First-principles data

formula & space group & system & method & remark & ⁶⁷Zn Fermi contact parameter a [MHz] & ⁶⁷Zn anisotropic hyperfine constant b (A∥ = a + 2b) [MHz] \\
\hline
wurtzite ZnO & P63mc & S on O's site next to a vacancy of Zn, charge -1, spin 1/2, about Cs symmetry, nucleus: Zn with 4 O at 1.90 to 2.03 Å, 4.14 Å from the atom with the most spin, mean of 2 alike & DD-PBE0 on HSE06 geometries & this charge is never the stable one; the isotropic part lacks core polarization & -3.87 & -0.34 \\